| Crystal | Case | Theory | Remark | Energy of reaction with all species adsorbed separately [eV] |
|---|---|---|---|---|
| the reaction O2* → 2 O* on Ru(0001) precovered with 3.1 Me-amd per nm² | 1.59 nm² cell, Me-amd: N,N'-dimethylacetamidinate | optB88-vdW//rev-vdW-DF2 | not checked against measurements | -3.45 |
| the reaction Ni(EtCp)* → Ni(cyclo[C(CHCH3)CHCHCHCH])* + H* on Al-terminated Ni2Al3(10-11) | - | RPBE//rev-vdW-DF2 | this method puts whole depositions too far uphill | -0.01 |